| Formula | Space group | Case | Functional | Remark | Net spin on all the Hf atoms [electrons] | Net spin on all the La atoms [electrons] | Net spin on all the O atoms [electrons] | Net spin on all the Sc atoms [electrons] |
|---|---|---|---|---|---|---|---|---|
| monoclinic hafnium oxide | P2_1/c | (La_Hf–Sc_Hf) defect complex, -1 charge state, S = 1/2, symmetry close to C1 | PBEsol on HSE06 geometries | this charge is never the stable one | -0.01 | 0.03 | 0.99 | -0.01 |